Calculated properties

[DFT-HSE06] Ca2LaNaSe4 (No. 65): effective mass of electrons = 0.44 m0
[DFT-PBEsol] CsLuCl2Br2 (No. 160) (remark: doubtful): effective mass of electrons = 0.34 m0
[DFT-r2SCAN] K2Sn2O5 (No. 12): effective mass of electrons = 0.36 m0
[rev-vdW-DF2] Ga6Al2Se5S3 (No. 156): effective mass of electrons = 0.64 m0
[DFT-r2SCAN] palmierite-type strontium orthovanadate, +0.75% uniaxial strain along [1-100] (remark: doubtful): effective mass of electrons = 2.20 m0
[GLLB-SC] monoclinic Ba2BiTaO6, +3% biaxial strain in the (010) plane, other dimensions held: effective mass of electrons = 0.61 m0
[MVS] Gd2CrO6 (I-42m) (remark: doubtful): effective mass of electrons = 1.55 m0
[HSE06+D3] C8H12N4 (No. 2), -1.2% uniaxial strain along [001]: effective mass of electrons = 2.87 m0